{"compound": "TaVCo₂Sn₂ intermetallic", "space_group": "Pm", "method": "r2SCAN", "mean Bader basin volume (Ta) [Å³]": 15.7, "mean Bader basin volume (V) [Å³]": 11.8, "mean Bader basin volume (Co) [Å³]": 15.6, "mean Bader basin volume (Sn) [Å³]": 20.6}
{"compound": "Y₂Sc₃S₆ (yttrium scandium sulfide)", "space_group": "C2/m", "method": "r2SCAN", "mean Bader basin volume (Y) [Å³]": 14.6, "mean Bader basin volume (Sc) [Å³]": 10.6, "mean Bader basin volume (S) [Å³]": 27.7}
{"compound": "PtIrO₄ (platinum iridium oxide)", "space_group": "Cmmm", "method": "r2SCAN", "mean Bader basin volume (Pt) [Å³]": 12.4, "mean Bader basin volume (Ir) [Å³]": 12.1, "mean Bader basin volume (O) [Å³]": 10.1}
{"compound": "silver hexafluoroantimonate", "space_group": "Ia-3", "method": "r2SCAN", "mean Bader basin volume (Ag) [Å³]": 20.5, "mean Bader basin volume (Sb) [Å³]": 8.2, "mean Bader basin volume (F) [Å³]": 14.3}
{"compound": "YCoPdGe₂ (yttrium cobalt palladium germanide)", "space_group": "I-4m2", "method": "r2SCAN", "mean Bader basin volume (Y) [Å³]": 15.7, "mean Bader basin volume (Co) [Å³]": 14.2, "mean Bader basin volume (Pd) [Å³]": 19.1, "mean Bader basin volume (Ge) [Å³]": 18.5}
{"compound": "EuAm₃V₄O₁₆ (europium americium vanadium oxide)", "space_group": "P-4m2", "method": "r2SCAN", "mean Bader basin volume (Eu) [Å³]": 15.1, "mean Bader basin volume (Am) [Å³]": 16.6, "mean Bader basin volume (V) [Å³]": 7.5, "mean Bader basin volume (O) [Å³]": 15.3}
{"compound": "Ac₂MnScO₆ (actinium manganese scandium oxide)", "space_group": "P4/mmm", "method": "r2SCAN+U", "mean Bader basin volume (Mn) [Å³]": 7.3, "mean Bader basin volume (Sc) [Å³]": 7.5, "mean Bader basin volume (Ac) [Å³]": 20.8, "mean Bader basin volume (O) [Å³]": 12.5}
{"compound": "Au₂Ga₃Al intermetallic", "space_group": "P-4m2", "method": "r2SCAN", "mean Bader basin volume (Au) [Å³]": 27.6, "mean Bader basin volume (Ga) [Å³]": 16.0, "mean Bader basin volume (Al) [Å³]": 8.2}
{"compound": "CaGaF5", "space_group": "P212121", "method": "r2SCAN", "mean Bader basin volume (Ca) [Å³]": 12.0, "mean Bader basin volume (Ga) [Å³]": 6.5, "mean Bader basin volume (F) [Å³]": 14.0}
{"compound": "C₇H₁₀N₂O₅", "space_group": "P2₁", "method": "r2SCAN+rVV10", "mean Bader basin volume (C) [Å³]": 7.5, "mean Bader basin volume (H) [Å³]": 3.7, "mean Bader basin volume (O) [Å³]": 16.2, "mean Bader basin volume (N) [Å³]": 11.8}
{"compound": "Pd₃Ag₄ intermetallic", "space_group": "C2/m", "method": "r2SCAN", "mean Bader basin volume (Pd) [Å³]": 16.7, "mean Bader basin volume (Ag) [Å³]": 16.4}
{"compound": "C₅H₁₃N₃O₅", "space_group": "P2₁", "method": "r2SCAN+rVV10", "mean Bader basin volume (C) [Å³]": 7.2, "mean Bader basin volume (H) [Å³]": 4.6, "mean Bader basin volume (O) [Å³]": 16.5, "mean Bader basin volume (N) [Å³]": 10.3}
{"compound": "La₄CoCu₃ intermetallic", "space_group": "Pmm2", "method": "r2SCAN", "mean Bader basin volume (La) [Å³]": 25.8, "mean Bader basin volume (Co) [Å³]": 22.9, "mean Bader basin volume (Cu) [Å³]": 23.2}
{"compound": "Br8 H2 Np1", "space_group": "C2/m", "method": "r2SCAN+rVV10", "mean Bader basin volume (Np) [Å³]": 17.5, "mean Bader basin volume (H) [Å³]": 5.4, "mean Bader basin volume (Br) [Å³]": 37.5}
{"compound": "Cs₂LiNiCl₆ (cesium lithium nickel chloride)", "space_group": "P-3m1", "method": "r2SCAN+U+rVV10", "mean Bader basin volume (Cs) [Å³]": 35.2, "mean Bader basin volume (Li) [Å³]": 3.4, "mean Bader basin volume (Ni) [Å³]": 9.3, "mean Bader basin volume (Cl) [Å³]": 28.8}
{"compound": "LiInZrSe₃ (lithium indium zirconium selenide)", "space_group": "Cmcm", "method": "r2SCAN", "mean Bader basin volume (Li) [Å³]": 3.6, "mean Bader basin volume (In) [Å³]": 29.6, "mean Bader basin volume (Zr) [Å³]": 13.7, "mean Bader basin volume (Se) [Å³]": 33.7}